FeCoPtNi (No. 47) / WC / density of states within about 0.2 eV of the Fermi level: 0.703 states/eV per atom / spin polarisation near the Fermi level: -37.36 % / largest spin moment on one atom: 2.875 μB
Sr2ZrRuO6 (No. 127) / MS2 / density of states within about 0.4 eV of the Fermi level: 0.365 states/eV per atom